First-principles data

* β-tetraphosphorus pentasulfide: r2SCAN+D4 calculated minimum direct energy gap 2.55 eV
* trigonal Ba-Mg-Bi compound BaMg2Bi2 (No. 164): r2SCAN+rVV10 G-modulus 25 GPa, E 61 GPa
* monoclinic TlHgO2Cl (No. 12): HSE06 calculated minimum direct energy gap 1.90 eV, volumetric mass density 7.60 g cm⁻³
* cubic manganese cobalt zinc hydride MnCo6ZnH2 (No. 225): PBE highest magnetic moment on any atom 3.01 μB, magnetisation μ_0M 0.34 T, magnitude of the spin polarization at the Fermi level 92 %